Relaxed structures from a DFT study of an ordered monolayer of the amine C18H39N (R-NH2 → RNH2*, R = octadecyl) on bare rutile GeO2(110)

They can include metastable forms, forms that only their symmetry keeps from distorting, and reference structures, such as a clean host or a free molecule. Many lattices were held, and may come from another functional. Learned potentials proposed many of the starting structures, and made any amorphous part.

A slab (36 C, 24 Ge, 78 H, 2 N and 48 O atoms), relaxed in rev-vdW-DF2 with the first 36 atoms held:
188
Lattice="-8.2938 1.6804 0 1.3176 -6.7217 0 0 0 54" pbc="T T F"
O -0.506 -4.201 1
O -6.474 -0.84 1
O -4.149 0.84 1
Ge -1.668 -5.041 2.066
Ge 0.657 -3.361 2.066
Ge -5.311 0 2.066
O -5.138 -5.138 2.163
O -2.813 -3.458 2.163
O -6.492 -3.265 2.162
O -0.488 -1.777 2.163
O -4.167 -1.585 2.162
O -1.841 0.096 2.162
Ge -4.652 -3.361 2.459
Ge -2.327 -1.681 2.459
Ge -0.002 0 2.459
O -0.506 -4.202 3.44
O -6.474 -0.841 3.44
O -4.149 0.84 3.44
O -4.653 -3.361 4.256
O -2.328 -1.681 4.256
O -0.002 0 4.256
Ge -0.506 -4.202 5.282
Ge -6.475 -0.841 5.282
Ge -4.149 0.84 5.282
O -0.955 -6.03 5.391
O -2.383 -4.053 5.39
O -6.923 -2.669 5.391
O -0.058 -2.373 5.39
O -4.598 -0.989 5.391
O -6.026 0.988 5.39
Ge -5.816 -4.201 5.512
Ge -3.49 -2.521 5.512
Ge -1.165 -0.841 5.512
O -4.653 -3.361 6.677
O -2.328 -1.681 6.677
O -0.002 -0.001 6.677
O -2.842 -5.871 7.261
O -0.496 -4.175 7.294
O -6.502 -0.84 7.295
Ge -1.659 -5.024 8.442
Ge -5.335 -0.006 8.45
Ge 0.653 -3.352 8.545
O -4.207 -1.53 8.546
O -5.112 -5.175 8.594
O -2.785 -3.497 8.586
O -6.532 -3.212 8.571
O -0.46 -1.813 8.607
O -1.879 0.149 8.556
Ge 1.308 -6.71 8.676
Ge -4.662 -3.347 8.669
Ge -2.336 -1.672 8.666
O -4.14 0.829 9.663
O -0.519 -4.22 9.775
O -6.453 -0.836 9.782
O -4.685 -3.295 10.546
O -2.366 -1.647 10.544
O 1.281 -6.668 10.559
Ge -2.847 -5.863 11.438
Ge -0.545 -4.188 11.671
O -2.42 -4.093 11.742
O -0.061 -2.37 11.72
Ge -6.481 -0.8 11.7
O -5.986 1.026 11.72
O -1.035 -6.006 11.824
O -6.965 -2.609 11.837
O -4.605 -0.893 11.837
Ge -5.826 -4.15 11.871
Ge -3.505 -2.494 11.89
Ge -1.185 -0.825 11.862
O -6.976 -5.037 13.038
O -4.673 -3.318 13.041
O -2.289 -1.72 13.034
N -0.571 -4.131 13.779
N -6.606 -0.499 13.785
H -7.285 0.306 13.783
H -0.592 -3.111 13.912
H 0.337 -4.561 14.009
H -4.936 0.687 14.092
H -2.585 -4.377 14.25
H -7.038 -1.31 14.228
H -4.716 -1.031 14.515
H -1.526 -5.801 14.585
C -5.406 -0.174 14.578
C -1.613 -4.706 14.653
H -4.53 -4.411 15.617
H -1.028 -2.105 15.666
H -6.111 -5.162 15.758
H -2.733 -2.481 15.854
C -5.749 0.185 16.024
C -1.458 -4.213 16.093
C -5.094 -5.165 16.199
C -1.732 -2.715 16.267
H -0.444 -4.464 16.463
H -6.379 -0.611 16.469
H -4.807 0.169 16.603
H -2.159 -4.78 16.731
H -4.876 -2.634 17.294
H -1.255 -0.176 17.345
H -6.572 -3.108 17.473
H -2.97 -0.578 17.512
C -5.156 -4.742 17.668
C -1.649 -2.272 17.727
C -5.556 -3.282 17.881
C -1.966 -0.791 17.932
H -4.159 -4.899 18.128
H -0.637 -2.489 18.123
H -7.163 1.317 18.226
H -2.346 -2.88 18.335
H -0.279 -4.978 19.047
H -5.121 -0.765 19.011
H -1.982 -5.421 19.218
H -6.836 -1.157 19.189
C -5.513 -2.865 19.353
C -1.932 -0.367 19.4
C -0.971 -5.62 19.627
C -5.829 -1.389 19.591
H -4.507 -3.089 19.76
H -0.924 -0.567 19.815
H -6.217 -3.492 19.934
H -2.628 -1.005 19.979
H -4.058 -5.605 20.72
H -0.586 -3.099 20.737
H -2.29 -3.527 20.927
H -7.088 0.723 20.905
C -0.932 -5.206 21.098
C -5.768 -0.985 21.065
C -1.276 -3.733 21.327
C -6.08 0.492 21.304
H 0.077 -5.412 21.509
H -4.76 -1.216 21.465
H -6.473 -1.609 21.648
H -1.628 -5.842 21.679
H -4.32 -3.719 22.431
H -0.847 -1.213 22.437
H -6.03 -4.125 22.617
H -2.555 -1.623 22.633
C -1.217 -3.317 22.796
C -6.016 0.898 22.777
C -5.019 -4.348 23.016
C -1.542 -1.841 23.028
H -0.205 -3.534 23.196
H -5.006 0.674 23.175
H -1.913 -3.945 23.386
H -6.715 0.27 23.362
H 0.21 -6.047 24.147
H -4.591 -1.838 24.142
H -6.298 -2.252 24.335
H -2.815 0.261 24.345
C -4.957 -3.943 24.489
C -1.474 -1.43 24.499
C -5.285 -2.47 24.731
C -1.801 0.043 24.738
H -3.946 -4.164 24.886
H -0.461 -1.649 24.892
H -5.653 -4.576 25.073
H -2.166 -2.061 25.089
H -0.06 -4.163 25.832
H -4.859 0.042 25.83
H -1.764 -4.583 26.037
H -6.564 -0.374 26.027
C -0.415 -6.263 26.209
C -5.22 -2.058 26.202
C -0.749 -4.789 26.432
C -5.551 -0.583 26.427
H 0.599 -6.474 26.603
H -4.207 -2.271 26.599
H -5.914 -2.687 26.792
H -2.425 -0.171 26.802
H -3.835 -4.775 27.483
H -0.358 -2.256 27.483
H -5.535 -5.207 27.681
H -2.054 -2.696 27.691
C -0.683 -4.351 27.896
C -5.49 -0.148 27.891
C -4.523 -5.394 28.09
C -1.039 -2.877 28.094
H 0.335 -4.54 28.292
H -4.475 -0.342 28.292
H -1.365 -4.98 28.5
H -6.178 -0.775 28.491
C -4.471 -4.944 29.548
H -4.711 -3.873 29.649
C -0.981 -2.423 29.552
H -1.224 -1.353 29.652
H -3.469 -5.105 29.978
H 0.025 -2.58 29.976
H -1.694 -2.989 30.173
H -6.507 1.213 30.164

A slab (36 C, 24 Ge, 78 H, 2 N and 48 O atoms), relaxed in rev-vdW-DF2 with the first 36 atoms held:
188
Lattice="6.9763 5.0413 0 -3.643 5.0413 0 0 0 54" pbc="T T F"
O 0.502 4.201 1
O 2.828 5.882 1
O 5.153 7.562 1
Ge -0.66 3.361 2.066
Ge 1.665 5.041 2.066
Ge 3.99 6.722 2.066
O 0.484 1.776 2.162
O 2.809 3.457 2.162
O -1.805 4.944 2.163
O 5.135 5.137 2.162
O 0.52 6.625 2.163
O 2.846 8.305 2.163
Ge 2.324 1.68 2.459
Ge 4.649 3.361 2.459
Ge 6.975 5.041 2.459
O 0.502 4.2 3.44
O 2.827 5.881 3.44
O 5.153 7.561 3.44
O 2.323 1.68 4.256
O 4.649 3.361 4.256
O 6.974 5.041 4.256
Ge 0.502 4.2 5.282
Ge 2.827 5.881 5.282
Ge 5.152 7.561 5.282
O 0.053 2.372 5.391
O 2.378 4.053 5.391
O -1.375 4.349 5.39
O 4.704 5.733 5.391
O 0.95 6.029 5.39
O 3.276 7.71 5.39
Ge 1.161 0.84 5.512
Ge 3.486 2.52 5.512
Ge 5.811 4.201 5.512
O 2.323 1.68 6.677
O 4.649 3.36 6.677
O 6.974 5.041 6.677
O 0.513 4.184 7.26
O 2.86 5.879 7.296
O 5.144 7.529 7.298
Ge -0.675 3.338 8.446
Ge 1.688 5.046 8.445
O -1.77 4.887 8.537
O 0.562 6.572 8.541
O 0.455 1.812 8.595
O 2.782 3.494 8.596
O 5.111 5.172 8.619
Ge 3.997 6.713 8.554
O 2.884 8.252 8.567
Ge -1.31 6.705 8.658
Ge 1.015 8.388 8.672
Ge 3.342 10.068 8.672
O 0.482 4.218 9.653
O -1.819 2.544 9.792
O 2.809 5.882 9.783
O -1.271 6.643 10.533
O -3.583 4.977 10.555
O 1.046 8.333 10.554
Ge 0.517 4.177 11.423
O 0.099 2.398 11.708
Ge -1.789 2.487 11.714
O 2.336 4.006 11.671
O 4.715 5.719 11.722
Ge 2.84 5.823 11.698
O 0.965 5.938 11.804
O -1.285 4.302 11.871
Ge -2.445 5.858 11.876
Ge -0.147 7.519 11.875
O 3.325 7.642 11.904
Ge 2.195 9.206 11.855
O -0.014 0.022 13.025
O 4.641 3.366 13.03
O -1.315 6.717 13.04
N -1.426 2.392 13.842
H 3.724 4.893 13.825
N 2.893 5.52 13.758
H -0.55 2.922 13.907
H 5.855 6.442 13.943
H 0.816 5.214 14.033
H 3.081 6.434 14.178
H 1.874 3.781 14.327
H 3.648 8.179 14.374
C 1.763 4.868 14.481
H -1.642 4.917 14.816
C 4.598 7.93 14.875
C -1.906 4.157 15.576
H 4.428 7.134 15.624
H 1.679 7.397 15.604
H 6.709 4.879 15.837
H 0.129 6.641 15.915
C 1.769 5.241 15.961
H -1.001 3.942 16.179
C 1.189 6.631 16.235
H 2.799 5.163 16.36
H 1.258 1.723 16.507
H 1.179 4.491 16.517
C -3.022 4.696 16.473
C 0.972 0.934 17.231
H 3.657 8.957 17.203
H 4.615 4.098 17.424
H -1.068 1.623 17.458
C 1.3 7.02 17.706
H 3.151 3.175 17.796
H -1.78 5.801 17.867
H 2.368 7.1 17.989
C -0.188 1.421 18.103
C 4.222 3.276 18.056
H 0.449 3.486 18.266
H 0.891 6.202 18.332
H 6.478 5.644 18.782
C 0.122 2.666 18.934
H -1.929 3.341 19.103
H 3.831 5.742 19.267
C 4.35 3.658 19.528
H 0.982 2.458 19.6
H 2.466 4.702 19.686
C -1.066 3.145 19.771
H 1.774 8.869 19.775
C 3.534 4.89 19.909
H -0.448 5.214 19.906
H 0.391 7.843 20.157
H -1.387 2.332 20.45
C -0.766 4.401 20.589
H -2.822 5.062 20.772
H 3.014 7.324 21.098
H 0.101 4.207 21.252
C -1.947 4.885 21.431
C 3.682 5.286 21.376
H 2.306 1.919 21.513
H 4.743 5.528 21.587
H 1.74 6.209 21.601
C 2.803 6.47 21.771
H 3.443 4.417 22.019
H -2.252 4.084 22.132
C -1.638 6.159 22.218
H -0.047 1.781 22.433
H -0.757 5.983 22.866
H 2.257 8.92 22.919
C 0.841 1.615 23.076
H 1.455 3.691 23.115
C 2.993 6.91 23.22
H 4.053 7.192 23.38
H 1.033 7.786 23.497
C 2.096 8.078 23.619
H 0.552 0.824 23.795
C 1.164 2.902 23.837
H 2.809 6.053 23.896
H -0.882 3.573 24.069
H 2.055 2.734 24.475
C 0.012 3.41 24.704
H 0.608 5.492 24.727
H 5.232 5.523 24.738
C 2.331 8.557 25.05
H 3.395 8.847 25.165
H -0.273 2.624 25.43
H 4.022 4.4 25.363
C 0.341 4.701 25.456
C 5.088 4.692 25.454
H -1.704 5.354 25.72
H 2.174 7.716 25.752
H 1.245 4.543 26.076
C -0.802 5.195 26.343
H -0.169 7.266 26.38
H 4.613 7.189 26.53
C 5.364 5.191 26.871
H 6.432 5.472 26.953
H -1.069 4.402 27.068
C -0.479 6.483 27.101
H 3.43 6.09 27.24
H 1.133 2.157 27.27
C 4.499 6.38 27.278
H 5.215 4.363 27.59
H 0.396 6.312 27.759
C 1.994 1.964 27.938
H 2.637 4.048 28.04
H 3.948 8.861 28.275
H -1.98 6.215 28.637
H -1.093 2.224 28.684
C 2.331 3.234 28.718
C 4.826 6.932 28.665
H 2.874 7.741 29.112
C 3.922 8.095 29.071
H 1.469 3.591 29.305
H 3.164 3.057 29.42
H 4.75 6.121 29.416
H -1.639 4.081 30.372
C 4.306 8.732 30.404
H 3.64 9.571 30.659
H 4.254 8.001 31.227

A slab (36 C, 24 Ge, 78 H, 2 N and 48 O atoms), relaxed in rev-vdW-DF2 with the first 36 atoms held:
188
Lattice="-8.2938 1.6804 0 1.3176 -6.7217 0 0 0 54" pbc="T T F"
O -0.506 -4.201 1
O -6.474 -0.84 1
O -4.149 0.84 1
Ge -1.668 -5.041 2.067
Ge 0.657 -3.361 2.067
Ge -5.311 0 2.067
O -5.138 -5.138 2.163
O -2.813 -3.458 2.163
O -6.492 -3.265 2.162
O -0.488 -1.777 2.163
O -4.167 -1.585 2.162
O -1.841 0.096 2.162
Ge -4.652 -3.361 2.459
Ge -2.327 -1.681 2.459
Ge -0.002 0 2.459
O -0.506 -4.202 3.44
O -6.474 -0.841 3.44
O -4.149 0.84 3.44
O -4.653 -3.361 4.256
O -2.328 -1.681 4.256
O -0.002 0 4.256
Ge -0.506 -4.202 5.282
Ge -6.475 -0.841 5.282
Ge -4.149 0.84 5.282
O -0.955 -6.03 5.391
O -2.383 -4.053 5.39
O -6.923 -2.669 5.391
O -0.058 -2.373 5.39
O -4.598 -0.989 5.391
O -6.026 0.988 5.39
Ge -5.816 -4.201 5.512
Ge -3.49 -2.521 5.512
Ge -1.165 -0.841 5.512
O -4.653 -3.361 6.677
O -2.328 -1.681 6.677
O -0.002 -0.001 6.677
O -2.835 -5.877 7.3
O -0.53 -4.211 7.273
O -6.457 -0.822 7.272
Ge 0.654 -3.358 8.398
Ge -1.693 -5.055 8.512
Ge -5.291 0.018 8.51
O -5.108 -5.182 8.586
O -2.783 -3.501 8.593
O -6.529 -3.214 8.558
O -0.456 -1.822 8.569
O -4.203 -1.536 8.581
O -1.878 0.146 8.572
Ge 1.311 -6.718 8.668
Ge -4.655 -3.36 8.677
Ge -2.331 -1.674 8.681
O -0.483 -4.188 9.699
O -6.494 -0.859 9.696
O -4.149 0.839 9.816
O 1.3 -6.707 10.545
O -4.673 -3.351 10.558
O -2.329 -1.661 10.555
Ge -0.508 -4.18 11.492
Ge -6.488 -0.835 11.487
O -0.947 -5.95 11.806
Ge -2.826 -5.88 11.828
O -2.319 -4.04 11.805
O -0.036 -2.406 11.835
O -4.674 -0.985 11.824
O -6.046 0.927 11.784
Ge -5.83 -4.214 11.883
O -6.961 -2.607 11.874
Ge -3.49 -2.51 11.887
Ge -1.178 -0.818 11.92
O 1.311 -6.705 13.037
O -4.62 -3.43 13.027
O -2.376 -1.622 13.034
N -2.994 -5.772 13.834
H -3.698 -5.011 13.905
H -0.901 -5.502 14.169
H -5.416 -2.131 14.187
H -7.093 -0.082 14.176
H -4.751 0.035 14.186
C -1.842 -5.468 14.74
H -2.054 -3.309 14.722
H 0.61 -3.334 14.753
N -5.55 -1.364 14.867
C -6.935 -0.862 14.947
C -2.002 -4.131 15.461
H -3.099 0.422 15.464
H -6.695 -5.061 15.725
H -5.267 -1.743 15.774
H -4.152 -4.168 15.852
H -1.082 -3.966 16.05
H -0.923 -1.275 15.996
C -7.161 -0.234 16.318
C -3.202 -4.043 16.41
H -3.257 -1.885 16.41
C 0.026 -0.867 16.391
H -6.214 0.246 16.633
H -3.158 -4.874 17.143
H -7.354 -1.036 17.059
C -3.232 -2.706 17.154
H 0.525 -5.09 17.384
H -0.806 -6.238 17.599
H -5.359 -2.736 17.629
H -2.281 -2.577 17.704
C -0.153 -0.383 17.828
C 0.186 -5.95 17.997
H -4.483 -0.39 18.011
C -4.392 -2.547 18.14
H -6.142 -5.118 18.231
H -0.482 -1.231 18.463
C -4.419 -1.167 18.8
H -4.318 -3.328 18.922
H -0.577 -3.485 19.06
H -1.917 -4.626 19.249
H -6.532 -1.139 19.285
H -3.455 -0.995 19.315
C 0.043 -5.516 19.454
H -4.301 -5.532 19.622
C -0.923 -4.354 19.655
C -5.563 -0.964 19.793
H -7.255 -3.559 19.852
H -0.295 -6.38 20.059
C -5.569 0.428 20.426
H -5.495 -1.728 20.593
H -1.684 -1.904 20.724
H -3.026 -3.043 20.911
H -7.684 0.507 20.879
H -4.606 0.596 20.947
C -1.068 -3.938 21.116
H -5.417 -3.909 21.257
C -2.032 -2.773 21.318
C -6.72 0.656 21.405
H -0.074 -3.667 21.52
H -1.414 -4.806 21.712
C -5.387 -4.681 22.052
H -6.682 -0.115 22.2
H -2.798 -0.323 22.38
H 0.789 -6.266 22.492
H -4.426 -4.535 22.583
H -4.139 -1.462 22.569
C -2.181 -2.355 22.779
H -6.549 -2.288 22.895
C -6.543 -4.448 23.025
C -3.146 -1.19 22.977
H -1.187 -2.083 23.184
H -2.527 -3.222 23.375
C -6.521 -3.068 23.682
H -7.834 1.497 23.814
H -2.611 -5.465 24.021
H -0.345 -4.654 24.128
H -5.56 -2.931 24.214
H -5.261 0.109 24.21
C -3.297 -0.766 24.436
H -7.696 -0.681 24.554
C -4.274 0.392 24.624
C 0.618 -4.522 24.658
H -2.306 -0.484 24.842
H -3.638 -1.633 25.036
C -7.648 -1.47 25.331
H 0.646 -5.309 25.439
H -3.735 -3.875 25.603
H -5.078 -5.006 25.808
H -1.462 -3.043 25.814
H -6.677 -1.333 25.843
C -4.44 0.834 26.076
C -4.093 -4.719 26.227
C -0.489 -2.942 26.334
H -0.429 -0.779 26.298
H -2.136 -5.605 26.491
H -4.796 -0.019 26.687
C -0.433 -1.593 27.05
H -0.46 -3.752 27.089
H -4.872 -2.246 27.076
H -6.222 -3.348 27.359
H -2.546 -1.435 27.469
H -7.766 0.172 27.594
C -4.276 -4.23 27.663
C -5.235 -3.043 27.753
H -0.18 -5.915 28.048
C -1.591 -1.373 28.024
H -3.292 -3.946 28.083
H -4.651 -5.06 28.294
H -1.608 -2.2 28.758
C -1.51 -0.036 28.76
C -5.394 -2.477 29.162
H -6.102 -1.632 29.179
H -0.59 0.028 29.364
H -2.368 0.111 29.435
H -4.43 -2.116 29.557
H -5.772 -3.243 29.858

A slab (18 C, 16 Ge, 39 H, 1 N and 32 O atoms), relaxed in rev-vdW-DF2 with the first 24 atoms held:
106
Lattice="-5.9684 3.3609 0 -4.6508 -3.3609 0 0 0 54" pbc="T T F"
O -6.474 -0.84 1
O -4.149 0.84 1
Ge -5.311 0 2.067
Ge -2.986 1.681 2.067
O -4.167 -1.585 2.162
O -8.781 -0.097 2.163
O -1.841 0.096 2.162
O -6.456 1.584 2.163
Ge -2.327 -1.681 2.459
Ge -0.002 0 2.459
O -6.474 -0.841 3.44
O -4.149 0.84 3.44
O -2.328 -1.681 4.256
O -0.002 0 4.256
Ge -6.475 -0.841 5.282
Ge -4.149 0.84 5.282
O -4.598 -0.989 5.391
O -8.351 -0.693 5.39
O -2.272 0.692 5.391
O -6.026 0.988 5.39
Ge -3.49 -2.521 5.512
Ge -1.165 -0.841 5.512
O -2.328 -1.681 6.677
O -0.002 -0.001 6.677
O -6.469 -0.85 7.281
O -4.142 0.83 7.284
Ge -5.295 0.005 8.474
Ge -2.998 1.666 8.477
O -4.198 -1.543 8.592
O -8.747 -0.149 8.562
O -1.873 0.139 8.591
O -6.419 1.533 8.56
Ge -8.292 1.674 8.672
Ge -5.965 3.351 8.67
O -6.482 -0.826 9.69
O -4.155 0.843 9.791
O -8.276 1.652 10.547
O -5.943 3.311 10.548
Ge -6.465 -0.849 11.467
Ge -4.122 0.823 11.749
O -4.648 -1.002 11.763
O -8.282 -0.722 11.829
O -2.243 0.74 11.764
Ge -9.455 0.815 11.879
O -6.021 0.904 11.88
Ge -7.127 2.506 11.887
O -2.386 -1.619 13.018
O -5.944 3.313 13.035
N -4.098 0.638 13.841
H -4.091 -0.391 13.908
H -7.603 -0.149 14.059
H -5.015 1 14.14
H -2.054 0.864 14.322
C -3.028 1.153 14.75
C -7.795 -0.711 14.984
H -8.84 -0.458 15.243
H -6.696 1.802 15.226
H -3.128 0.61 15.71
H -5.818 -0.502 15.868
C -6.863 -0.192 16.078
C -6.943 1.332 16.198
H -4.553 -2.835 16.42
H -7.998 1.615 16.385
H -7.115 -0.658 17.051
H -5.005 1.624 17.129
C -6.061 1.917 17.298
C -0.188 0.078 17.394
H -3.753 -0.721 17.643
H -1.244 0.367 17.56
H -6.34 1.47 18.273
H -8.887 0.367 18.35
C -3.973 -2.693 18.506
C -4.057 -1.172 18.61
H -5.111 -0.87 18.764
H -2.951 1.377 18.873
H -10.239 0.22 19.475
H -2.141 -0.903 19.583
C -3.194 -0.594 19.731
C -3.267 0.928 19.836
H -4.32 1.238 19.98
H -6.79 0.107 20.103
H -3.504 -1.042 20.696
H -6.01 -2.18 20.828
C -7.061 -1.86 20.964
C -7.119 -0.336 21.064
H -8.171 -0.016 21.197
H -5.952 2.197 21.359
H -2.735 1.06 21.927
H -5.217 -0.098 22.069
C -6.267 0.228 22.201
C -6.316 1.752 22.307
H -7.368 2.081 22.407
H -3.831 -2.455 22.623
H -6.6 -0.216 23.159
H -4.447 1.958 23.378
C -5.495 2.305 23.472
C -4.195 -2.892 23.575
H -5.239 -2.541 23.688
H -2.983 -0.371 23.898
H -5.873 1.872 24.419
H -8.279 0.648 24.616
C -3.351 -2.355 24.731
C -3.361 -0.829 24.828
H -4.383 -0.448 24.989
H -2.733 -0.469 25.657
H -9.687 0.571 25.679

A slab (18 C, 16 Ge, 39 H, 1 N and 32 O atoms), relaxed in rev-vdW-DF2 with the first 24 atoms held:
106
Lattice="4.6508 3.3609 0 -3.643 5.0413 0 0 0 54" pbc="T T F"
O 0.502 4.201 1
O 2.828 5.882 1
Ge -0.661 3.361 2.067
Ge 1.665 5.041 2.067
O 0.484 1.776 2.162
O 2.809 3.457 2.162
O -1.805 4.944 2.163
O 0.52 6.625 2.163
Ge 2.324 1.68 2.459
Ge 4.649 3.361 2.459
O 0.502 4.2 3.44
O 2.827 5.881 3.44
O 2.323 1.68 4.256
O 4.649 3.361 4.256
Ge 0.501 4.2 5.282
Ge 2.827 5.881 5.282
O 0.053 2.372 5.391
O 2.378 4.053 5.391
O -1.375 4.349 5.39
O 0.95 6.029 5.39
Ge 1.161 0.84 5.512
Ge 3.486 2.52 5.512
O 2.323 1.68 6.677
O 4.649 3.36 6.677
O 0.506 4.194 7.283
O 2.833 5.874 7.282
Ge -0.674 3.348 8.475
Ge 1.681 5.048 8.475
O 0.451 1.819 8.59
O 2.779 3.5 8.588
O -1.773 4.893 8.564
O 0.559 6.577 8.564
Ge -1.315 6.714 8.664
Ge 1.009 8.397 8.682
O 0.494 4.212 9.694
O 2.822 5.886 9.787
O -1.296 6.684 10.539
O 1.022 8.373 10.56
Ge 0.508 4.192 11.471
Ge -1.802 2.507 11.742
O 0.07 2.416 11.77
O 2.332 4.05 11.761
O -1.314 4.319 11.832
Ge -2.472 5.872 11.895
O 0.957 5.952 11.866
Ge -0.162 7.54 11.879
O 2.305 1.704 13.033
O 4.634 3.358 13.03
N 2.846 5.691 13.844
H 2.793 4.665 13.928
H -0.514 4.862 14.067
H 1.941 6.097 14.125
H 0.239 2.478 14.362
C -0.731 2.811 14.768
C -0.79 4.316 14.982
H -1.837 4.62 15.169
H 0.388 6.797 15.325
H -0.877 2.291 15.733
H 1.134 4.449 15.988
C 0.089 4.797 16.135
C 0.063 6.321 16.272
H -0.987 6.649 16.397
H 0.31 0.396 16.607
H -0.245 4.336 17.084
H 1.946 6.487 17.338
C 0.9 6.846 17.437
C 4.545 3.329 17.539
H 3.497 3.689 17.6
H 1.171 2.43 17.904
H 0.524 6.415 18.385
C 0.677 0.497 18.741
H -1.927 5.153 18.699
C 0.71 2.022 18.824
H -0.329 2.409 18.841
H 2.014 4.464 19.199
H -3.403 5.128 19.671
H 2.496 2.142 20.04
C 1.464 2.549 20.045
C 1.525 4.074 20.113
H 0.494 4.482 20.101
H -1.792 3.14 20.501
H 0.99 2.158 20.966
C 2.262 4.598 21.345
H 3.286 4.175 21.365
C 2.347 6.123 21.406
H 1.323 6.547 21.374
H -0.947 5.175 21.829
H 1.763 4.22 22.258
H -0.564 2.843 22.69
C -1.584 3.277 22.652
C -1.486 4.8 22.721
H -2.503 5.234 22.662
H -0.151 7.201 23.148
H 2.547 6.263 23.554
H 1.942 2.232 23.995
H 0.224 4.869 24.045
C -0.791 5.31 23.984
C -0.685 6.834 24.046
H -0.335 0.855 24.465
H -1.336 4.943 24.875
C 3.769 3.831 25.342
H 2.768 4.295 25.335
C 0.023 7.348 25.3
H 1.035 6.905 25.352
H -0.357 0.82 26.245
H -0.514 6.985 26.195

A slab (18 C, 16 Ge, 39 H, 1 N and 32 O atoms), relaxed in rev-vdW-DF2 with the first 24 atoms held:
106
Lattice="-5.9684 3.3609 0 -4.6508 -3.3609 0 0 0 54" pbc="T T F"
O -6.474 -0.84 1
O -4.149 0.84 1
Ge -5.311 0 2.067
Ge -2.986 1.681 2.067
O -4.167 -1.585 2.162
O -8.781 -0.097 2.163
O -1.841 0.096 2.162
O -6.456 1.584 2.163
Ge -2.327 -1.681 2.459
Ge -0.002 0 2.459
O -6.474 -0.841 3.44
O -4.149 0.84 3.44
O -2.328 -1.681 4.256
O -0.002 0 4.256
Ge -6.475 -0.841 5.282
Ge -4.149 0.84 5.282
O -4.598 -0.989 5.391
O -8.351 -0.693 5.39
O -2.272 0.692 5.391
O -6.026 0.988 5.39
Ge -3.49 -2.521 5.512
Ge -1.165 -0.841 5.512
O -2.328 -1.681 6.677
O -0.002 -0.001 6.677
O -6.469 -0.85 7.282
O -4.144 0.83 7.284
Ge -5.297 0.005 8.477
Ge -2.998 1.664 8.475
O -4.199 -1.542 8.591
O -8.748 -0.149 8.56
O -1.872 0.137 8.592
O -6.42 1.533 8.562
Ge -8.293 1.673 8.672
Ge -5.965 3.351 8.671
O -6.489 -0.831 9.691
O -4.153 0.845 9.792
O -8.279 1.651 10.548
O -5.936 3.318 10.55
Ge -6.473 -0.854 11.468
O -4.656 -1.003 11.766
O -2.248 0.735 11.768
Ge -4.145 0.807 11.751
O -6.023 0.911 11.828
O -8.277 -0.725 11.879
Ge -9.45 0.828 11.889
Ge -7.114 2.508 11.881
O -2.371 -1.607 13.02
O -5.936 3.317 13.036
N -3.986 0.728 13.844
H -3.01 0.406 13.918
H -6.794 0.433 14.061
H -4.05 1.713 14.142
H -4.838 -1.145 14.32
C -4.811 -0.131 14.752
C -6.199 0.442 14.987
H -8.932 0.183 15.243
H -6.117 1.515 15.244
H -4.265 -0.206 15.712
H -7.014 -1.372 15.871
C -6.98 -0.284 16.083
C -8.402 0.27 16.212
H -0.544 0.056 16.446
H -8.34 1.361 16.398
H -6.453 -0.191 17.053
H -4.632 1.883 17.149
C -9.23 -0.384 17.317
C -4.679 -3.178 17.42
H -4.621 -2.085 17.591
H -2.805 -0.05 17.68
H -8.714 -0.258 18.29
H -6.873 1.805 18.37
C -0.857 -0.461 18.532
C -2.276 0.096 18.644
H -2.231 1.192 18.799
H -5.046 -0.159 18.923
H -6.304 3.037 19.5
H -3.128 -1.64 19.621
C -3.091 -0.543 19.77
C -4.514 0.003 19.882
H -4.478 1.101 20.023
H -7.28 -0.269 20.172
H -2.563 -0.388 20.732
H -5.348 -1.728 20.881
C -5.32 -0.629 21.017
C -6.748 -0.094 21.128
H -6.72 1.005 21.26
H -9.517 -0.396 21.441
H -4.792 -0.459 21.976
H -2.919 1.539 22.142
C -7.545 -0.723 22.272
C -8.975 -0.193 22.387
H -8.952 0.909 22.488
H -1.106 -0.492 22.711
H -7.011 -0.546 23.226
H -5.11 1.461 23.459
C -5.104 2.564 23.555
C -0.574 -0.292 23.663
H -5.223 -2.552 23.78
H -3.347 -0.626 23.978
H -9.221 -0.579 24.501
H -7.317 1.337 24.696
C -1.354 -0.924 24.816
C -2.795 -0.423 24.911
H -2.826 0.666 25.08
H -3.342 -0.907 25.735
H -6.794 2.642 25.765
